Calculated properties

Compound, Space group, Functional, Remark, Result, experimental value
C₈H₁₀Cu₂F₄N₄O₂, "P2₁/c, no. 14", r2SCAN+rVV10, -, "slope of E_g versus pressure -54.0 meV/GPa; calculated V(dE_g/dV) 1.64 eV; calculated direct-gap volume deformation potential a_V 1.63 eV; volume dependence of the magnetic moment, ∂ln m/∂ln V 0.02; bulk modulus of elasticity 30.4 GPa", -
In₂ScF₅, "C2/c, no. 15", r2SCAN, -, slope of E_g versus pressure -309 meV/GPa; calculated V(dE_g/dV) 6.54 eV; calculated direct-gap volume deformation potential a_V 4.40 eV; bulk modulus of elasticity 21.2 GPa, -
Rh₂CaO₆, "P3̄1m, no. 162", r2SCAN, -, "slope of E_g versus pressure -13.6 meV/GPa; calculated V(dE_g/dV) 1.32 eV; calculated direct-gap volume deformation potential a_V 1.29 eV; volume dependence of the magnetic moment, ∂ln m/∂ln V 0.40; bulk modulus of elasticity 96.9 GPa", -
C₁₅H₂₄Cl₂FeN₂₄O₈, "R3, no. 146", r2SCAN+rVV10, -, slope of E_g versus pressure -69.9 meV/GPa; calculated V(dE_g/dV) 1.06 eV; calculated direct-gap volume deformation potential a_V 1.09 eV; bulk modulus of elasticity 15.1 GPa, -
V₄MgO₁₀, "Amm2, no. 38", r2SCAN+U, -, "slope of E_g versus pressure -10.9 meV/GPa; calculated V(dE_g/dV) 0.77 eV; calculated direct-gap volume deformation potential a_V 0.78 eV; volume dependence of the magnetic moment, ∂ln m/∂ln V 0.24; bulk modulus of elasticity 70.4 GPa", -
manganese trifluoride, "C2/c, no. 15", r2SCAN+U, -, "slope of E_g versus pressure 128 meV/GPa; calculated V(dE_g/dV) -2.64 eV; calculated direct-gap volume deformation potential a_V -2.35 eV; volume dependence of the magnetic moment, ∂ln m/∂ln V 0.02; bulk modulus of elasticity 20.6 GPa", -
FeC₄PH₁₂Br₄, "F4̄3m, no. 216", r2SCAN+rVV10, -, "slope of E_g versus pressure -118 meV/GPa; calculated V(dE_g/dV) 1.01 eV; calculated direct-gap volume deformation potential a_V 0.92 eV; volume dependence of the magnetic moment, ∂ln m/∂ln V 0.05; bulk modulus of elasticity 8.6 GPa", -
C₅H₄BrNO, "Pna2₁, no. 33", r2SCAN+rVV10, -, slope of E_g versus pressure -92.6 meV/GPa; calculated V(dE_g/dV) 1.12 eV; calculated direct-gap volume deformation potential a_V 0.67 eV; bulk modulus of elasticity 12.1 GPa, -
C₂₀H₃₆BrCuN₄, "I4̄m2, no. 119", r2SCAN+rVV10, -, slope of E_g versus pressure 107 meV/GPa; calculated V(dE_g/dV) -1.21 eV; calculated direct-gap volume deformation potential a_V -1.53 eV; bulk modulus of elasticity 11.3 GPa, -
Ru₂CaO₆, "P3̄1m, no. 162", r2SCAN, -, "slope of E_g versus pressure -8.3 meV/GPa; calculated V(dE_g/dV) 0.81 eV; calculated direct-gap volume deformation potential a_V 0.62 eV; volume dependence of the magnetic moment, ∂ln m/∂ln V 0.26; bulk modulus of elasticity 97.9 GPa", -
Ag₃Tb₂RbTe₅, "Cmcm, no. 63", r2SCAN+rVV10, 4f levels left out, slope of E_g versus pressure -81.7 meV/GPa; calculated V(dE_g/dV) 3.02 eV; calculated direct-gap volume deformation potential a_V 2.03 eV; bulk modulus of elasticity 37.0 GPa, -
FeLaGe₂O₇, "P2₁/c, no. 14", r2SCAN+U, -, "slope of E_g versus pressure 6.7 meV/GPa; calculated V(dE_g/dV) -0.89 eV; calculated direct-gap volume deformation potential a_V -0.74 eV; volume dependence of the magnetic moment, ∂ln m/∂ln V 0.02; bulk modulus of elasticity 133 GPa", -
In₃BF₆, "Cmcm, no. 63", r2SCAN+rVV10, -, slope of E_g versus pressure -319 meV/GPa; calculated V(dE_g/dV) 4.68 eV; calculated direct-gap volume deformation potential a_V 3.83 eV; bulk modulus of elasticity 14.7 GPa, -
bismuth orthoniobate, "C2/c, no. 15", r2SCAN, -, slope of E_g versus pressure 83.9 meV/GPa; calculated V(dE_g/dV) -3.14 eV; bulk modulus of elasticity 37.4 GPa, -
BeHgSe₂, "P4̄m2, no. 115", r2SCAN, -, slope of E_g versus pressure 37.3 meV/GPa; calculated V(dE_g/dV) -2.33 eV; calculated direct-gap volume deformation potential a_V -2.33 eV; bulk modulus of elasticity 62.6 GPa, -
Ni₃Cs₂S₄, "Fmmm, no. 69", r2SCAN, -, slope of E_g versus pressure 4.5 meV/GPa; calculated V(dE_g/dV) -0.08 eV; calculated direct-gap volume deformation potential a_V -0.15 eV; bulk modulus of elasticity 18.9 GPa, -
PtSi₆₄, "P4̄3m, no. 215", r2SCAN, -, slope of E_g versus pressure -9.3 meV/GPa; calculated V(dE_g/dV) 0.91 eV; bulk modulus of elasticity 97.3 GPa, -
δ-erbium sesquisulfide, -, r2SCAN, 4f levels left out, slope of E_g versus pressure -39.8 meV/GPa; calculated V(dE_g/dV) 2.99 eV; calculated direct-gap volume deformation potential a_V 2.99 eV; bulk modulus of elasticity 75.1 GPa, -
InBiBa₂S₅, "Cmc2₁, no. 36", r2SCAN+rVV10, -, slope of E_g versus pressure -11.8 meV/GPa; calculated V(dE_g/dV) 0.54 eV; calculated direct-gap volume deformation potential a_V -0.28 eV; bulk modulus of elasticity 45.2 GPa, -
Ba2Y(CO3)2F3, Pbcn, r2SCAN, -, slope of E_g versus pressure 17.2 meV/GPa; calculated V(dE_g/dV) -1.27 eV; calculated direct-gap volume deformation potential a_V -1.18 eV; bulk modulus of elasticity 74.0 GPa, -
Rb₅CsBr₆, "C2/m, no. 12", r2SCAN+rVV10, -, slope of E_g versus pressure 169 meV/GPa; calculated V(dE_g/dV) -2.59 eV; calculated direct-gap volume deformation potential a_V -2.59 eV; bulk modulus of elasticity 15.3 GPa, -
RhZnF₆, "R3̄, no. 148", r2SCAN, -, "slope of E_g versus pressure -21.1 meV/GPa; calculated V(dE_g/dV) 0.71 eV; calculated direct-gap volume deformation potential a_V 1.02 eV; volume dependence of the magnetic moment, ∂ln m/∂ln V 0.04; bulk modulus of elasticity 33.7 GPa", -
WSe2, P-6m2, r2SCAN+rVV10, -, slope of E_g versus pressure -96.8 meV/GPa; calculated V(dE_g/dV) 3.43 eV; calculated direct-gap volume deformation potential a_V -0.36 eV; bulk modulus of elasticity 35.4 GPa, WSe2 (P63/mmc): bulk modulus = 72 GPa
NbRb₂Br₂Cl₄, "I4/mmm, no. 139", r2SCAN+rVV10, -, "slope of E_g versus pressure -95.4 meV/GPa; calculated V(dE_g/dV) 1.69 eV; calculated direct-gap volume deformation potential a_V 1.58 eV; volume dependence of the magnetic moment, ∂ln m/∂ln V 0.03; bulk modulus of elasticity 17.7 GPa", -